low-density amorphous InGaZnO₄ (4.75 g/cm³), Zn atom (bonded to 4 O; 3.78 Å from the defect) at an O vacancy (charge 0; the missing O was bonded to 3 In and 1 Ga; nearest metals In at 2.0 Å, Ga at 2.0 Å, In at 2.2 Å, In at 2.5 Å and Zn at 3.5 Å) by DFT-r2SCAN (remark: not checked against measurements; a learned potential made the glass; with the core hole its sign may differ) -> initial-state Zn 1s binding-energy shift (relative to its element's mean in the defect-free film) -0.11 eV, initial-state Zn 1s binding-energy shift (relative to the same atom without the defect) -0.07 eV
alpha-quartz SiO₂, Oᵢ-Hf_Si complex, charge -1, spin 1/2, about C1 symmetry, nucleus: Hf with 5 O at 1.94 to 2.05 Å, part of the defect, 2.04 Å from the atom with the most spin by r²SCAN on HSE06 geometries (remark: the isotropic part lacks core polarization) -> isotropic ¹⁷⁷Hf hyperfine coupling a -38.9 MHz, axial ¹⁷⁷Hf hyperfine coupling b (A∥ = a + 2b) 0.91 MHz